{"formula": "gaseous MoHBr3", "xc": "PBE0-D3(BJ)", "Mo-H distance (centre to ligand) [Å]": 1.649, "Mo-Br distance (centre to ligand) [Å]": 2.367, "intrinsic atomic orbital charge on the central Mo [e]": 0.87, "Bader charge on the central Mo [e]": 1.52}
{"formula": "SiO2(101) (α-cristobalite, 4.9 single silanols/nm²)", "case": "band of the bend of CH bonded to two C and Hf (the 5th highest in wavenumber of 5 such; 3 modes per cell) at the reacting site before the step O-Hf(C5H5)(NMe2)2* → O-HfH(C5H5)(NMe2)* + MeN=CH2 (earlier: HfCp(NMe2)3 binds at O-H and loses NMe2 as HNMe2), computational cell 1.6 nm² in area", "xc": "rev-vdW-DF2", "remark": "not checked against measurements", "infrared intensity (per cell, field normal to the surface) [km/mol]": 38}
{"formula": "gas-phase oxygen transfer CoCp(CO) + N2O → CoOCp(CO) + N2", "xc": "ωB97M-V//ωB97X-D3(BJ)", "Eckart tunneling factor at the highest transition state (100 °C)": 1.1, "Eckart tunneling factor at the highest transition state (200 °C)": 1, "Eckart tunneling factor at the highest transition state (300 °C)": 1, "Eckart tunneling factor at the highest transition state (400 °C)": 1}
{"formula": "GaN(10-10) clean surface", "case": "reaction NH3(g) → NH2* + H* (dissociative adsorption; NH2 goes to the Al atom and H to the N atom) at two bonded surface atoms (bare Al and bare N), slab model with a 1.32 nm² lateral cell", "xc": "r²SCAN+rVV10", "remark": "not checked against measurements; a state may be no true minimum", "reaction energy (from the separated reactants to the product) [eV]": -2.32}